Computed values

[transition-state theory on rev-vdW-DF2//r2SCAN+rVV10 (no better than guessing on published processes)] bare Cu(111) vs. a-InGaZnO4 (6.9 OH/nm²), initial uptake of HfCl4 after the inhibitor (dimethylamino)trimethylsilane (100 Pa; a layer with a one-molecule gap in each cell wherever it stays), precursor partial pressure 10 Pa (remark: this method missed its lab check on sticking probabilities; first steps on ideal surfaces, not a film's selectivity; one patch of a glass that a learned potential made; the limits are for a further step that takes 1 s or no time; the slab has a lower form; this approach missed its lab check on selectivity; uptake on InGaZnO4 is rough): lower bound on the base-10 logarithm of the uptake rate on Cu(111) relative to InGaZnO4 at 150 °C = -5.2, lower bound on the base-10 logarithm of the uptake rate on Cu(111) relative to InGaZnO4 at 250 °C = -5.8, lower bound on the base-10 logarithm of the uptake rate on Cu(111) relative to InGaZnO4 at 350 °C = -7.2, upper limit of the common logarithm of the uptake rate on Cu(111) divided by that on InGaZnO4, 150 °C = 3.6, upper limit of the common logarithm of the uptake rate on Cu(111) divided by that on InGaZnO4, 250 °C = 4.3, upper limit of the common logarithm of the uptake rate on Cu(111) divided by that on InGaZnO4, 350 °C = 5.2